Simulation summary

| compound | space group | functional | result |
|---|---|---|---|
| orthorhombic V3Cr13 | No. 38 | r2SCAN | V 3d PDOS per atom integrated over occupied states 3.9; V 3d-band center vs. EF (occupied states) -1.35 eV; Cr 3d PDOS per atom integrated over occupied states 5.1; Cr 3d-band center vs. EF (occupied states) -1.91 eV |
| Ba2RhZn3Sn4 | P-4m2 | r2SCAN | Sn 5s PDOS per atom integrated over occupied states 1.7; Sn 5s-band center vs. EF (occupied states) -7.38 eV; Sn 5p PDOS per atom integrated over occupied states 3.4; Sn 5p-band center vs. EF (occupied states) -2.61 eV |
| orthorhombic CuAgAu2 | No. 25 | r2SCAN | Cu 3d PDOS per atom integrated over occupied states 9.8; Cu 3d-band center vs. EF (occupied states) -2.30 eV; Ag 4d PDOS per atom integrated over occupied states 9.9; Ag 4d-band center vs. EF (occupied states) -4.80 eV; Au 5d PDOS per atom integrated over occupied states 9.8; Au 5d-band center vs. EF (occupied states) -4.52 eV |
| trigonal Li3LuAs2 | No. 164 | r2SCAN | Lu 5d PDOS per atom integrated over occupied states 2.0; Lu 4f PDOS per atom integrated over occupied states 14; centroid of the occupied Lu 4f PDOS (E_VBM = 0) -5.44 eV; As 4s PDOS per atom integrated over occupied states 1.6; centroid of the occupied As 4s PDOS (E_VBM = 0) -10.77 eV; As 4p PDOS per atom integrated over occupied states 4.5 |
| tetragonal ScTa2Ir9 | No. 123 | r2SCAN | Sc 3d PDOS per atom integrated over occupied states 2.0; Sc 3d-band center vs. EF (occupied states) -2.64 eV; Ta 5d PDOS per atom integrated over occupied states 3.9; Ta 5d-band center vs. EF (occupied states) -3.67 eV; Ir 5d PDOS per atom integrated over occupied states 7.9; Ir 5d-band center vs. EF (occupied states) -3.27 eV |
| rhombohedral Ag3BiS3 | No. 148 | r2SCAN | Ag 4d PDOS per atom integrated over occupied states 9.8; centroid of the occupied Ag 4d PDOS (E_VBM = 0) -3.45 eV; Bi 6s PDOS per atom integrated over occupied states 2.0; centroid of the occupied Bi 6s PDOS (E_VBM = 0) -10.32 eV; Bi 6p PDOS per atom integrated over occupied states 2.1; S 3p PDOS per atom integrated over occupied states 4.9 |
| orthorhombic Eu2Cu5Al5 | No. 47 | r2SCAN | Al 3p PDOS per atom integrated over occupied states 2.4; Al 3p-band center vs. EF (occupied states) -3.10 eV |
| cubic WCrMnGa | No. 216 | r2SCAN | Ga 4s PDOS per atom integrated over occupied states 1.1; Ga 4s-band center vs. EF (occupied states) -8.20 eV; Ga 4p PDOS per atom integrated over occupied states 2.6; Ga 4p-band center vs. EF (occupied states) -4.12 eV |
| Cs3Ca2I2Cl5 | I4/mmm | r2SCAN+rVV10 | Cs 5p PDOS per atom integrated over occupied states 6.0; centroid of the occupied Cs 5p PDOS (E_VBM = 0) -6.76 eV; I 5p PDOS per atom integrated over occupied states 5.7; centroid of the occupied I 5p PDOS (E_VBM = 0) -0.42 eV; Cl 3p PDOS per atom integrated over occupied states 5.8; centroid of the occupied Cl 3p PDOS (E_VBM = 0) -2.09 eV |
| monoclinic Au3InBi | No. 11 | r2SCAN | Au 5d PDOS per atom integrated over occupied states 9.7; Au 5d-band center vs. EF (occupied states) -4.57 eV; In 5s PDOS per atom integrated over occupied states 1.4; In 5s-band center vs. EF (occupied states) -5.51 eV; In 5p PDOS per atom integrated over occupied states 2.1; In 5p-band center vs. EF (occupied states) -3.61 eV |
| tetragonal Sr2IrZn3Ge4 | No. 115 | r2SCAN | Ir 5d PDOS per atom integrated over occupied states 8.3; Ir 5d-band center vs. EF (occupied states) -2.53 eV; Zn 3d PDOS per atom integrated over occupied states 9.9; Zn 3d-band center vs. EF (occupied states) -7.80 eV; Ge 4s PDOS per atom integrated over occupied states 1.7; Ge 4s-band center vs. EF (occupied states) -8.75 eV |
| tetragonal CeBiPuO2 | No. 107 | r2SCAN | Bi 6p PDOS per atom integrated over occupied states 3.5; Bi 6p-band center vs. EF (occupied states) -1.89 eV; Pu 6d PDOS per atom integrated over occupied states 1.6; Pu 6d-band center vs. EF (occupied states) -4.36 eV; Pu 5f PDOS per atom integrated over occupied states 5.2; Pu 5f-band center vs. EF (occupied states) -1.14 eV |
| LaAg2In | P63/mmc | r2SCAN | La 5d PDOS per atom integrated over occupied states 2.3; La 5d-band center vs. EF (occupied states) -2.10 eV; La 4f PDOS per atom integrated over occupied states 0.1; La 4f-band center vs. EF (occupied states) -2.04 eV; Ag 4d PDOS per atom integrated over occupied states 9.7; Ag 4d-band center vs. EF (occupied states) -5.09 eV |
| monoclinic KLiInCl5 | No. 15 | r2SCAN+rVV10 | K 3p PDOS per atom integrated over occupied states 6.0; centroid of the occupied K 3p PDOS (E_VBM = 0) -10.95 eV; In 5s PDOS per atom integrated over occupied states 0.8; centroid of the occupied In 5s PDOS (E_VBM = 0) -5.91 eV; In 5p PDOS per atom integrated over occupied states 1.4; Cl 3p PDOS per atom integrated over occupied states 5.6 |
| cubic GdTl3 | No. 221 | r2SCAN | Gd 5d PDOS per atom integrated over occupied states 2.2; Gd 5d-band center vs. EF (occupied states) -2.16 eV; Gd 4f PDOS per atom integrated over occupied states 7.0; Gd 4f-band center vs. EF (occupied states) -5.93 eV; Tl 6s PDOS per atom integrated over occupied states 1.4; Tl 6s-band center vs. EF (occupied states) -6.29 eV |
| orthorhombic CaTa4N6 | No. 63 | r2SCAN | Ta 5d PDOS per atom integrated over occupied states 3.0; Ta 5d-band center vs. EF (occupied states) -4.74 eV; N 2p PDOS per atom integrated over occupied states 4.2; N 2p-band center vs. EF (occupied states) -4.90 eV |
| orthorhombic HfTi5Ga6 | No. 71 | r2SCAN | Hf 5d PDOS per atom integrated over occupied states 3.3; Hf 5d-band center vs. EF (occupied states) -2.26 eV; Ti 3d PDOS per atom integrated over occupied states 2.9; Ti 3d-band center vs. EF (occupied states) -1.46 eV; Ga 4s PDOS per atom integrated over occupied states 1.1; Ga 4s-band center vs. EF (occupied states) -6.99 eV |
| cubic Ba2PmSbO6 | No. 225 | r2SCAN | Sb 5p PDOS per atom integrated over occupied states 1.1; centroid of the occupied Sb 5p PDOS (E_VBM = 0) -3.87 eV; O 2p PDOS per atom integrated over occupied states 5.1; centroid of the occupied O 2p PDOS (E_VBM = 0) -1.58 eV |
| rhombohedral Sc4Pt3 | No. 166 | r2SCAN | Sc 3d PDOS per atom integrated over occupied states 1.8; Sc 3d-band center vs. EF (occupied states) -2.71 eV; Pt 5d PDOS per atom integrated over occupied states 9.0; Pt 5d-band center vs. EF (occupied states) -4.14 eV |
| triclinic Li2Pb9(P4O13)2(P2O7)2 | No. 2 | r2SCAN | O 2p PDOS per atom integrated over occupied states 5.0; centroid of the occupied O 2p PDOS (E_VBM = 0) -3.03 eV |
| Sc2Ni2Rh4B | I4/mmm | r2SCAN | B 2p PDOS per atom integrated over occupied states 2.5; B 2p-band center vs. EF (occupied states) -4.59 eV |
| tetragonal YScZn6 | No. 123 | r2SCAN | Y 4d PDOS per atom integrated over occupied states 3.4; Y 4d-band center vs. EF (occupied states) -2.53 eV; Sc 3d PDOS per atom integrated over occupied states 2.6; Sc 3d-band center vs. EF (occupied states) -2.21 eV; Zn 3d PDOS per atom integrated over occupied states 10; Zn 3d-band center vs. EF (occupied states) -7.79 eV |
| orthorhombic MnCoAs | No. 62 | r2SCAN | Mn 3d PDOS per atom integrated over occupied states 5.6; Mn 3d-band center vs. EF (occupied states) -3.10 eV; Co 3d PDOS per atom integrated over occupied states 8.0; Co 3d-band center vs. EF (occupied states) -1.93 eV; As 4s PDOS per atom integrated over occupied states 1.6; As 4s-band center vs. EF (occupied states) -12.70 eV |
| rhombohedral SrPd4CuSb2 | No. 166 | r2SCAN | Pd 4d PDOS per atom integrated over occupied states 9.5; Pd 4d-band center vs. EF (occupied states) -3.12 eV; Cu 3d PDOS per atom integrated over occupied states 9.8; Cu 3d-band center vs. EF (occupied states) -2.25 eV; Sb 5s PDOS per atom integrated over occupied states 1.6; Sb 5s-band center vs. EF (occupied states) -10.05 eV |
| Ba2GaAsTe5 | Pnma | r2SCAN+rVV10 | As 4s PDOS per atom integrated over occupied states 1.9; centroid of the occupied As 4s PDOS (E_VBM = 0) -10.21 eV; As 4p PDOS per atom integrated over occupied states 3.0; centroid of the occupied As 4p PDOS (E_VBM = 0) -3.20 eV; Te 5s PDOS per atom integrated over occupied states 1.8; centroid of the occupied Te 5s PDOS (E_VBM = 0) -10.08 eV |
| monoclinic C6H13Cl3CoN2 | No. 4 | r2SCAN+rVV10 | N 2p PDOS per atom integrated over occupied states 2.9; centroid of the occupied N 2p PDOS (E_VBM = 0) -6.40 eV; H 1s PDOS per atom integrated over occupied states 0.6; centroid of the occupied H 1s PDOS (E_VBM = 0) -6.02 eV; Co 3d PDOS per atom integrated over occupied states 7.3; centroid of the occupied Co 3d PDOS (E_VBM = 0) -2.03 eV |
| monoclinic Ba3Pu2O7 | No. 12 | r2SCAN+U | Ba 5p PDOS per atom integrated over occupied states 5.9; centroid of the occupied Ba 5p PDOS (E_VBM = 0) -12.43 eV; Pu 6d PDOS per atom integrated over occupied states 1.5; centroid of the occupied Pu 6d PDOS (E_VBM = 0) -3.64 eV; Pu 5f PDOS per atom integrated over occupied states 4.9; centroid of the occupied Pu 5f PDOS (E_VBM = 0) -1.16 eV |
| monoclinic K2ReI6 | No. 14 | r2SCAN+rVV10 | K 3p PDOS per atom integrated over occupied states 6.0; centroid of the occupied K 3p PDOS (E_VBM = 0) -13.03 eV; Re 5d PDOS per atom integrated over occupied states 5.6; centroid of the occupied Re 5d PDOS (E_VBM = 0) -2.57 eV; I 5p PDOS per atom integrated over occupied states 5.4; centroid of the occupied I 5p PDOS (E_VBM = 0) -1.65 eV |
| Sr2CoPdO5 | Cmc21 | r2SCAN+U | Co 3d PDOS per atom integrated over occupied states 7.2; centroid of the occupied Co 3d PDOS (E_VBM = 0) -2.69 eV; Pd 4d PDOS per atom integrated over occupied states 8.0; centroid of the occupied Pd 4d PDOS (E_VBM = 0) -4.11 eV; O 2p PDOS per atom integrated over occupied states 5.1; centroid of the occupied O 2p PDOS (E_VBM = 0) -2.79 eV |
| Hf3MnIr2 | Cmmm | r2SCAN | Hf 5d PDOS per atom integrated over occupied states 3.0; Hf 5d-band center vs. EF (occupied states) -3.34 eV; Mn 3d PDOS per atom integrated over occupied states 6.0; Mn 3d-band center vs. EF (occupied states) -1.62 eV; Ir 5d PDOS per atom integrated over occupied states 7.9; Ir 5d-band center vs. EF (occupied states) -3.88 eV |
| perovskite ZnGeO3 | No. 62 | r2SCAN | O 2p PDOS per atom integrated over occupied states 5.1; centroid of the occupied O 2p PDOS (E_VBM = 0) -2.80 eV |
| triclinic C18H17ClN2O2 | No. 2 | r2SCAN+rVV10 | N 2p PDOS per atom integrated over occupied states 3.1; centroid of the occupied N 2p PDOS (E_VBM = 0) -4.63 eV; Cl 3p PDOS per atom integrated over occupied states 5.1; centroid of the occupied Cl 3p PDOS (E_VBM = 0) -4.17 eV |